A surface Hf atom (bonded to 5 O and F, and to O of the adsorbate; 3.3 Å below the adsorbate-free surface's top heavy atom) beside reacted HCOOH (split into CHO2 (on Hf) and H (on O)) on F/a-HfO$_2$ at 6.7 F atoms nm⁻² (θ = 0.84 nm⁻²) was studied in HSE06 ΔSCF on r²SCAN+rVV10 geometries (remark: its lab check passed, but had no case like this; one small patch, and a learned potential made the glass; the surface is metastable, as it has a lower form; its calibration, in a metal, may not carry over; other products may be lower; less sure for a transition metal in a compound), where its Hf 4f7/2 binding energy (referenced to the vacuum level of the adsorbate-free surface, calibrated to one measured line) equals 22.55 eV.